1. Ti2NbC2N in I4mm: r2SCAN volume 10.3 Å³ per atom